Calculated properties

- La₂Hf₂O₇ in the amorphous state, reaction Hf-O + NH3 → Hf-NH2 + H-O of one molecule with one Hf-O bond, at one 2.02 Å bond picked as typical, with the attacked Hf bonded to 6 O, and the leaving O to 2 Hf and 1 La at angles of 104° and 138° to the bond: transition-state theory on r2SCAN+rVV10 (remark: not checked against measurements; a learned potential made the glass; other bonds change too; may be several orders of magnitude too high; the search is unsure in glasses with a metal; includes the molecule's move from another atom, where it may react more easily; the attacked bond doesn't fully break; no tunnelling or back reaction) intrinsic rate constant at 25 °C with the molecule in place at the bond (log10 of the value in s⁻¹) -3.6
- one vanadium atom on free-standing monolayer 1H-WSe₂ with a vacancy of one tungsten and all its six selenium neighbours, where it lands, in a periodic sheet of 74 atoms: HSE06+rVV10 on r2SCAN+rVV10 geometries energy of the highest occupied state referenced to the atom-side vacuum level -5.50 eV, LUMO energy relative to the vacuum level on the atom's side -4.55 eV
- the reaction RuCl2(CO)3* → RuCl2(CO)2* + CO* on Ru(0001) precovered with 7.9 CO per nm², 1.02 nm² cell: RPBE//rev-vdW-DF2 (remark: the reactant is unbound in this method, so this means little) Ea from the adsorbed reactant 0.79 eV
- NbC (Fm3̄m, no. 225), vacancy-assisted antimony migration, on Nb's site, paired with a vacancy of Nb: r²SCAN (remark: this method missed its lab check) diffusion activation energy at constant vacancy concentration 4.64 eV
- decomposition of chemisorbed or physisorbed CH₃C(CH)N to surface-bound CH₂C(CH)N and H on Co/Si-terminated CoSi₂(110): RPBE//rev-vdW-DF2 Ea from the adsorbed reactant 1.11 eV
- gas-phase reaction of Ti(CH₃)Cl₃ with (CH₃)₂NNH₂ to form Ti(CH₃N(CH₃)NH)Cl₃ by proton transfer and CH₄ elimination: ωB97M-V//ωB97X-D3(BJ) Eckart tunnelling factor κ at 100 °C for the highest TS 3.9, Eckart tunnelling factor κ at 200 °C for the highest TS 2.2, Eckart tunnelling factor κ at 300 °C for the highest TS 1.7, Eckart tunnelling factor κ at 400 °C for the highest TS 1.5
- diamond-cubic Ge (Fd3̄m, no. 227), Mo(Ge) center, at the measured lattice, charge 0, spin 1, about Td symmetry, nucleus: Ge with 4 Ge at 2.45 Å, 4.03 Å from the atom with the most spin, mean of 12 alike: HSE06 Voronoi spin population of the atom 0.010 electrons, l = 0 projected spin population in the atom's PAW sphere 0.003 electrons, p-orbital spin population in the atom's PAW sphere 0.005 electrons, d-orbital spin population in the atom's PAW sphere -0.001 electrons
- GaP (F4̄3m, no. 216), substitutional C on the P site at the Ga-core 30° Shockley partial, Burgers vector 1/6⟨112⟩, line along ⟨110⟩, glide plane (111), core structure: glide set, with its core atoms paired along the line, one defect per 15.4 Å of line: r²SCAN (remark: this method missed its lab check in Si; includes the potential of a charged line, which depends on the cell) segregation energy to the dislocation for charge state -1, sign chosen so that positive means attraction 0.09 eV
- amorphous ternary oxide containing gallium and zinc in a mole ratio of 5 to 1, Ga atom (bonded to 4 O at 1.83 to 1.89 Å) (the lower in coupling of 2 such), defect-free, quenched sample 3: r²SCAN (remark: such values missed their lab check; a learned potential made the glass) NQCC C_Q for Ga-71 11.9 MHz, quadrupole asymmetry parameter η 0.63
- TiAl₃ (I4/mmm, no. 139), I bound to the Al vacancy, the lowest of the inequivalent Al sites, I next to 4 Ti and 8 Al, including the vacancy's formation, I taken from I2 gas, removed Al referred to the pure element: r²SCAN (remark: not checked against measurements) solution energy without ZPE correction 2.25 eV, ZPE-corrected solution energy 2.27 eV
- cubic diamond (C), Fe(C) center, charge +1, spin 1/2, about D2d symmetry, nucleus: C with 4 C at 1.54 Å, 3.56 Å from the atom with the most spin, mean of 2 alike: r2SCAN on HSE06 geometries (remark: in a test radical the isotropic part was over 25% off the all-electron value) A_iso(¹³C) 0.33 MHz, ¹³C anisotropic hyperfine parameter b (A∥ = a + 2b) 0.52 MHz
- N diffusion along the Σ11 (332)[1-10] symmetric tilt grain boundary in bcc Mo: r²SCAN (remark: this method missed its lab check) diffusion activation energy along [11̄0], including any defect formation 2.05 eV, diffusion activation energy along [113̄], including any defect formation 1.45 eV, minimum activation energy over directions, referenced to bulk diffusion 0.66 eV, Qgb,min − Q_bulk + E_seg -1.60 eV
- β-Ga₂O₃, N(O)–S(O), charge 0, spin 1/2, on the O site with 3 Ga at a mean 1.91 Å and the O site with 3 Ga at a mean 1.87 Å, about C1 symmetry, nucleus: S with 3 Ga at 2.19 to 2.28 Å, part of the defect, 3.21 Å from the atom with the most spin: PBEsol on HSE06 geometries (remark: this charge is never the stable one) Voronoi spin population of the atom 0.038 electrons
- HfSiO4 (I41/amd), La on Hf's site next to P on Si's site, charge 0, C2v symmetry, atom: the defect's P, with 4 O as neighbours: r²SCAN Einstein frequency along the stiffest axis (all other atoms fixed) 805 cm⁻¹, ν̃_E (intermediate-stiffness axis, all other atoms fixed) 750 cm⁻¹, ν̃_E (softest axis, all other atoms fixed) 701 cm⁻¹
- pristine (111) facet of Rh, ordered monolayer of the alcohol C8H18O (R-OH → RO* + ½ H2, R = octyl): r2SCAN+rVV10 on rev-vdW-DF2 geometries (remark: this kind of calculation missed its lab check) surface density that minimises the energy per adsorbed molecule (4.02, 4.6 and 5.36 compared) 4.02 molecules/nm²
- 4H-SiC, B(C)–Sc(Si), in its lowest form at each charge: HSE06 (remark: the pair may not be bound; not checked against measurements) hydrostatic strain-induced shift in formation energy for charge state q = -2 at ΔV/V = -1.5%, with EF at the valence band maximum 321 meV, hydrostatic strain-induced shift in formation energy for charge state q = -2 at ΔV/V = +1.5%, with EF at the valence band maximum -317 meV, E_form(ε_biax = -2%) − E_form(ε_biax = 0), (001) plane, q = -2, EF = EV 824 meV, E_form(ε_biax = +2%) − E_form(ε_biax = 0), (001) plane, q = -2, EF = EV -1167 meV, formation enthalpy change of the defect in charge state -2 with uniaxial loading along [100] to -1% strain, preferred orientation, Fermi energy at the valence-band edge 55 meV, formation enthalpy change of the defect in charge state -2 with uniaxial loading along [100] to +1% strain, preferred orientation, Fermi energy at the valence-band edge -272 meV
- metathesis reaction W(CH₃)₆ + SiH₂Cl₂ → W(CH₃)₅Cl + SiH₂ClCH₃ in the gas phase: PBE0-D3(BJ)//ωB97X-D3(BJ) (remark: not checked against measurements) reaction enthalpy ΔHr (298 K) -70.2 kJ mol⁻¹
- a-InGaZnO (In:Ga:Zn = 1:1:4), O atom (bonded to 2 In and 2 Zn; 3.01 Å from the defect) at an O vacancy (charge 0; the missing O was bonded to 1 In, 1 Ga and 2 Zn; nearest metals Ga at 1.6 Å, Zn at 1.7 Å, In at 2.1 Å, Zn at 2.6 Å and Ga at 3.3 Å): HSE06 on r2SCAN geometries (remark: such values missed their lab check; a learned potential made the glass) ¹⁷O quadrupolar coupling constant C_Q -2.50 MHz
- PtAl₂ (Fm3̄m, no. 225), La(Al) center: r²SCAN Bader charge on La 1.36 e, magnetic moment on the La atom 0 μB, relaxation volume ΔV_rel 21.6 Å³, shortest La-Pt interatomic distance 2.76 Å, shortest La-Al interatomic distance 3.15 Å
- Ti₂CN (I4₁/amd, no. 141), zirconium–vacancy pair moving on the titanium sublattice, an ordered alloy: PBEsol on r2SCAN geometries (remark: the same calculation in r2SCAN missed its lab check; diffusion in real samples may be far faster) activation energy of diffusion with equilibrium vacancies, referenced to bulk Ti 10.68 eV
- gaseous W(CO)4(NH3), name: amminetetracarbonyltungsten: binary-encounter-Bethe (BEB) theory on G0W0 levels//ωB97X-D3(BJ) (remark: not checked against measurements) total electron impact ionisation cross-section at 50 eV 21.2 Å², total electron impact ionisation cross-section at 70 eV 22.8 Å², total electron impact ionisation cross-section at 100 eV 22.6 Å², total electron impact ionisation cross-section at 200 eV 18.5 Å², total electron impact ionisation cross-section at 500 eV 11.2 Å², total electron impact ionisation cross-section at 1000 eV 6.89 Å²
- F at the coincidence interface of Ru(0001) with bcc Ta(110), most stable interstitial site, one solute atom per 0.76 nm², matched at 6:5 surface cells, rotated by 19.5°, Ta strained by 0.2% and -1.8%: r²SCAN (remark: not checked against measurements; an idealized interface, with no sites tried inside the Ta) segregation energy ΔE_seg from a bulk Ru substitutional site (negative if bound) -3.39 eV
- a-InGaZnO (In:Ga:Zn = 2:1:3), O atom (neighbours Zn at 1.89 Å (which has 4 O), Zn at 1.91 Å (4 O), In at 2.19 Å (6 O), Zn at 2.45 Å (5 O); 3.4 Å from the defect) at an O vacancy holding one H (charge 0; as H on metal; the missing O was bonded to 1 In and 2 Zn; nearest metals Zn at 1.9 Å, In at 2.2 Å, Zn at 2.2 Å, In at 2.8 Å and Zn at 3.1 Å): LAK on r2SCAN geometries (remark: not checked against measurements; a learned potential made the glass; it may ionize in a larger cell; this form is never the stable one in HSE06) contact hyperfine parameter for O-17 -30.3 MHz, principal ¹⁷O hyperfine coupling constant of smallest magnitude -22.9 MHz, principal value of A(¹⁷O) with the second-largest magnitude -23.2 MHz, ¹⁷O hyperfine tensor eigenvalue of greatest magnitude -44.7 MHz
- Si(100)-(2×1) passivated with one Cl per dimer atom (two per dimer), etch step (*Si)2(*SiCl)SiCl + Br(g) → Si-Br-Si, with the radical bridging the two atoms whose bond has parted (Br• breaking the Si-Si dimer bond), 1.18 nm² cell: HSE06-D3(BJ)//r2SCAN+rVV10 (remark: this method missed its lab check on barriers; a barrierless path may exist; other bonds change too; semilocal DFT tends to lower or remove radicals' barriers; the path was followed in a higher electronic state; the saddle covers only part of the step) energy barrier from the adsorbed state 0.24 eV
- the reactant complex of the gas-phase protolysis MoO2I2 + (CH3)3CNH2 → MoO2((CH3)3CNH)I + HI, singlet: ωB97M-V//ωB97X-D3(BJ) (remark: not checked against measurements) 298 K enthalpy referenced to the isolated reactants -78.6 kJ mol⁻¹
- amorphous In-Ga oxide (In:Ga = 1:5), O atom (bonded to 3 Ga; 2.77 Å from the defect) at an O vacancy (charge 0; the missing O was bonded to 4 Ga; nearest metals Ga at 1.9 Å, Ga at 1.9 Å, Ga at 2.4 Å, Ga at 2.8 Å and Ga at 3.1 Å): r²SCAN (remark: such values missed their lab check; a learned potential made the glass; includes a lasting rearrangement of the glass) ¹⁷O quadrupolar coupling constant C_Q 5.64 MHz, quadrupole asymmetry parameter η 0.41
- MoN (Pnma, no. 62), vacancy-assisted beryllium migration, on Mo's site, paired with a vacancy of Mo, axes b < c < a, rich limits set by the pure elements or spontaneous vacancies, ignoring other compounds: PBEsol on r2SCAN geometries (remark: the same calculation in r2SCAN missed its lab check; the perfect host can distort, which makes this less sure; a structure wasn't relaxed in its final electronic state; diffusion in real samples may be far faster) Q with thermal equilibrium vacancies (Mo-rich limit) 3.31 eV, Q with thermal equilibrium vacancies (N-rich limit) 2.24 eV
- near-interface Pt_Si–H complex in HfO₂/SiO₂/Si₀.₇₅Ge₀.₂₅(001) with Si₀.₇₅Ge₀.₂₅ strained to Si, 3.1 Å into the Si0.75Ge0.25 from interface 1, the upper (001) face of Si0.75Ge0.25 against SiO2: HSE06 (remark: one site in one model) total spin magnetization in charge state -1 0.00 μB
- low-density a-InGaZnO₄ (ρ = 5.53 g/cm³), O atom (neighbours Ga at 1.81 Å (which has 4 O), Ga at 1.86 Å (3 O), In at 2.14 Å (6 O); 3.06 Å from the defect) at an O vacancy (charge 0; the missing O was bonded to 1 Ga and 2 Zn; nearest metals Ga at 1.4 Å, Zn at 1.8 Å, Ga at 2.9 Å, Zn at 3.1 Å and Ga at 3.8 Å), 1 eV broadening, energy scale calibrated to ZnO's measured peak: LAK with a full core hole on r2SCAN geometries (remark: such values missed their lab check; a learned potential made the glass) O K-edge absorption onset at a cross section of 0.25 Mb 532.35 eV, O K-edge absorption centroid position in the 528–548 eV window 538.93 eV, 1st peak energy in O K-XANES (of 3 peaks) 533.6 eV, hν at the 2nd of 3 O K-edge absorption maxima 538.3 eV, hν at O K-edge XAS peak 3 of 3 545.2 eV
- β-Si₃N₄(0001) covered with NH₂ (6.0 nm⁻²) and NH (6.0 nm⁻²), band of the less bonded N-H stretch of hydrogen-bonded NH2 bonded to Hf and Si (one mode per cell) at the reacting site after the step N-HfCl3* + NH3 → N-HfCl2(NH2)* + HCl (earlier: HfCl4 binds at N-H and loses Cl as HCl), 1.5 nm² cell: rev-vdW-DF2 (remark: such values missed their lab check in r2SCAN+rVV10; the product may have lower forms) ω_harm 3407 cm⁻¹
- a-InGaZnO (In:Ga:Zn = 3:1:2), O atom (bonded to 2 In, 1 Ga and 1 Zn; 2.82 Å from the defect) at interstitial H (charge -1; as a hydroxyl; nearest metals Ga at 2.3 Å, Zn at 2.5 Å, In at 2.6 Å, In at 2.8 Å and Zn at 2.8 Å): HSE06 on r2SCAN geometries (remark: such values missed their lab check; a learned potential made the glass; it may ionize in a larger cell; metals trap two of the electrons, and in HSE06 such forms are almost never as stable as charge +1) ¹⁷O quadrupolar coupling constant C_Q -1.16 MHz
- ZrSi₂ (Cmcm, no. 63), migration of the tungsten interstitial, axes c < a < b: r²SCAN (remark: not checked against measurements) migration barrier within the (010) plane 3.38 eV, upper limit on the migration energy for diffusion in all three dimensions 5.93 eV, solution energy at the highest saddle point, relative to bulk W 5.27 eV